Calculated properties

Task: estimate the r2SCAN result for SmCe2Na3S6 (space group C2/m).
Answer: local magnetic moment on Ce excluding the Sm 4f moments 0.99 μB

Task: estimate the r2SCAN result for Na3CeSm2S6 (space group C2/m).
Answer: local magnetic moment on Ce excluding the Sm 4f moments 0.99 μB